First-principles data

Al6PAs5 (space group P-4m2), neutral Al vacancy (site 3 of 3), 48-atom cell by DFT (r2SCAN) → calculated energy of the lowest unoccupied state relative to the highest occupied state 0.000 eV